{"formula": "second transition state in the aqueous cleavage of the B-O bond of [B(OH)3-OSiH3]⁻ (a cluster model of borosilicate glass) by HF", "case": "3 further explicit waters, etchant at 1 mol/L, dissociative path; at this point: B-F forms", "xc": "ωB97M-V/SMD//B3LYP-D4", "IAO atomic charge at the B centre [e]": 0.92, "IAO charge on the leaving O [e]": -0.92, "WBI of the forming B–F bond": 0.30}